DFT results

Crystal, Space group, Case, measured, Theory, Result
ScAsS, P3m1, -, -, DFT-r2SCAN, theoretical density 3.97 g/cm^3; energy above the lowest-energy combination of other phases 101 meV per atom; cohesive energy of the solid 4.76 eV/atom; density of states at the Fermi energy 0.28 per eV per atom
Al2BiP, I-42d, "carriers: holes, per-atom: 0.05", -, DFT-r2SCAN, "r2SCAN superconducting transition temperature at a doping of 0.05 holes per atom 3.4 K; anisotropic Tc at a doping of 0.05 holes per atom (r2SCAN) 3.4 K; EPC constant λ at a p-type doping level of 0.05 holes/atom (r2SCAN) 0.61; Allen–Dynes log-average phonon frequency (0.05 holes/atom, r2SCAN) 14.9 meV"
HgInSbTe, P3m1, -, -, DFT-r2SCAN, shear modulus G 17 GPa; Young's modulus 45 GPa
Mg4P10Te, F-43m, -, -, DFT-r2SCAN, net spin moment 0.00 Bohr magnetons per atom
W3N (10-14) surface, R-3c, -, -, DFT-r2SCAN, specific surface energy 2.63 J/m2
normal spinel magnesium aluminate, -, temperature: 300, "thermal conductivity = 0.15 W/(cm K), or 15 W/(m K) (spinel, single crystal, 298 K)", DFT-r2SCAN, κL along c at 300 K (r2SCAN-BTE) 35.82 W/(m·K)
YBi7Ti6O24, P1, -, -, DFT-r2SCAN, shear modulus G 55 GPa; Young's modulus 138 GPa
lead metatantalate, R-3m, -, -, DFT-HSE06, theoretical band gap 4.51 eV
SbBrF2, Cmc2_1, -, -, r2SCAN+D4, cell volume per atom 23.0 Å^3/atom
Pd2Cu5Be5, P-3m1, -, -, DFT-r2SCAN, net spin moment 0.00 Bohr magnetons per atom
TiSeO4, Pna2_1, -, -, "HSE06, on the structure from r2SCAN+rVV10", high-frequency dielectric constant (HSE06) 4.84
InNbO2F2, Pca2_1, -, -, r2SCAN+rVV10, shear modulus G 24 GPa; Young's modulus 57 GPa